Computed values

Q: What does r2SCAN+rVV10 give for the reaction O-BCl2* + H2O → O-BCl(OH)* + HCl (co-reactant's ligand exchange; following O-H* + BCl3 → O-BCl2* + HCl; the grafted B is bonded to one O of the surface) on α-cristobalite SiO2(101) with 4.9 single silanols per nm² (1.63 nm² cell)?
A: The qB(reacting B, TS) is 2.30 e and the qB(reacting Cl, TS) is -0.64 e.

Task: estimate the r2SCAN+rVV10 result for the reaction BCl3 → BCl2* + Cl* (dissociative adsorption) on bare Cu(111) surface (0.88 nm² surface cell).
Answer: qB(reacting B, TS) 1.19 e and qB(reacting Cl, TS) -0.52 e